Si2CGe (P3m1), Sb substituting for Si (3-fold site), 1 in 18 by RPBE -> DOS within ~0.4 eV of EF 0.153 states/eV per atom
rhombohedral Si3C (R3m, No. 160) by rev-vdW-DF2 -> DOS within ~0.4 eV of EF 0.178 states/eV per atom
trigonal Co2NiSi6 (P-3m1, No. 164), Fe(Co) defect, Fe doping level: 25% by rSCAN -> DOS within ~0.4 eV of EF 0.292 states/eV per atom
hexagonal MoCrC2 (P63/mmc, No. 194), vanadium replacing Mo, site fraction 1/8 by GGA-PBEsol -> DOS within ~0.4 eV of EF 0.407 states/eV per atom
hexagonal WHfSe2Te2 (P-6m2, No. 187), Bi(Te) defect, site fraction 1/8 by rev-vdW-DF2 (remark: doubtful: the cells may differ in a second way, such as a distortion that only some of them made, so their differences needn't come from the stated change) -> DOS within ~0.4 eV of EF 0.449 states/eV per atom
Sn2Si3C4Ge (Cm) by GGA-PBEsol -> DOS within ~0.4 eV of EF 0.111 states/eV per atom
NbS2, neutral Va(S) defect in a sheet, cell size N_atoms = 36 by GGA-PBE (remark: doubtful) -> DOS within ~0.4 eV of EF 0.549 states/eV per atom
rhombohedral CdSnSb2 (R3m, No. 160), S(Sb) defect (next to 1 Cd and 3 Sn), site fraction 1/14 by PBE+D3 -> DOS within ~0.4 eV of EF 0.297 states/eV per atom
orthorhombic Ag11CuSn4 (Fmm2, No. 42), neutral Va(Sn) defect (site 1 of 2), cell size N_atoms = 32 by LDA -> DOS within ~0.4 eV of EF 0.273 states/eV per atom
orthorhombic NbW3S8 (Pmm2, No. 25), neutral Va(W) defect (site 2 of 3), cell size N_atoms = 24 by PBE+D3(BJ) -> DOS within ~0.4 eV of EF 0.242 states/eV per atom
monoclinic MgPd3N3F3 (Pm, No. 6) by LDA -> DOS within ~0.4 eV of EF 0.412 states/eV per atom
orthorhombic NbW2MoSe8 (Pmm2, No. 25) by r2SCAN+D3(BJ) -> DOS within ~0.4 eV of EF 0.234 states/eV per atom
cubic TaOs2Al (Fm-3m, No. 225) by LDA (VWN) -> DOS within ~0.4 eV of EF 0.078 states/eV per atom
monoclinic HfTiSi2 (P21/m, No. 11), vanadium replacing Hf, site fraction 1/8 by GGA-PBE -> DOS within ~0.4 eV of EF 0.403 states/eV per atom
hexagonal CaMg14Nb (P-6m2, No. 187) by LDA -> DOS within ~0.4 eV of EF 0.599 states/eV per atom
cubic Ta3Ga (Pm-3n, No. 223) by PBEsol+SOC -> DOS within ~0.4 eV of EF 1.205 states/eV per atom
trigonal PtNi2Cu2Al5 (P3m1, No. 156), neutral Al(Cu) defect (next to 7 Al, 3 Cu and 1 Pt), cell size N_atoms = 30 by r²SCAN -> DOS within ~0.4 eV of EF 0.266 states/eV per atom
orthorhombic Zr8C3N5 (Cmm2, No. 35) by GGA-PBEsol -> DOS within ~0.4 eV of EF 0.264 states/eV per atom
monoclinic Ti3Nb2N5 (C2/m, No. 12), C(N) defect (site 3 of 3), site fraction 1/15 by GGA-PBEsol -> DOS within ~0.4 eV of EF 0.412 states/eV per atom
NbWS2Se2, free-standing 2D crystal by r²SCAN -> DOS within ~0.4 eV of EF 0.443 states/eV per atom
rhombohedral Ta2Nb2C3 (R3m, No. 160), Mn(Nb) defect (3-fold site), site fraction 1/8 by r2SCAN+rVV10 -> DOS within ~0.4 eV of EF 0.325 states/eV per atom, electron spin polarization in an energy window around EF 10.19 %, total spin moment per cell 2.257 μB, largest local magnetic moment (spin contribution) 3.030 μB
tetragonal BaSrTa2O6 (P4/mmm, No. 123) by r²SCAN -> DOS within ~0.4 eV of EF 0.247 states/eV per atom
tetragonal LiZn (P4/mmm, No. 123), neutral Va(Zn) defect, cell size N_atoms = 32 by GGA-PBE -> DOS within ~0.4 eV of EF 0.298 states/eV per atom
tetragonal W2AlSi3 (P4mm, No. 99) by optB88-vdW -> DOS within ~0.4 eV of EF 0.331 states/eV per atom
K2Hg7 (P-3m1) by GGA-PBEsol -> DOS within ~0.4 eV of EF 0.355 states/eV per atom
rhombohedral PdCuSi4 (R-3m, No. 166) by GGA-PBE -> DOS within ~0.4 eV of EF 0.315 states/eV per atom
rhombohedral SnSb2S2Te2 (R-3m, No. 166), neutral Va(Te) defect, cell size N_atoms = 28 by r²SCAN -> DOS within ~0.4 eV of EF 0.358 states/eV per atom
hexagonal MoVS4 (P-6m2, No. 187) by MS2 -> DOS within ~0.4 eV of EF 0.171 states/eV per atom, electron spin polarization in an energy window around EF -33.74 %, largest local magnetic moment (spin contribution) 0.856 μB
orthorhombic Mo3Fe3Ge2 (Pmmm, No. 47) by GGA-PBE -> DOS within ~0.4 eV of EF 0.878 states/eV per atom, electron spin polarization in an energy window around EF -23.35 %, largest local magnetic moment (spin contribution) 2.334 μB
trigonal SnGeSe4 (P-3m1, No. 164), Ga(Sn) defect, site fraction 1/4 by r2SCAN+rVV10 -> DOS within ~0.4 eV of EF 0.404 states/eV per atom
tetragonal LuNi2B2C (I4/mmm, No. 139), Fe(Ni) defect, Fe doping level: 25% by WC -> DOS within ~0.4 eV of EF 0.282 states/eV per atom
hexagonal Nb6AlSiC4 (P-6m2, No. 187), neutral Va(Nb) defect (site 1 of 3), cell size N_atoms = 48 by r²SCAN -> DOS within ~0.4 eV of EF 0.353 states/eV per atom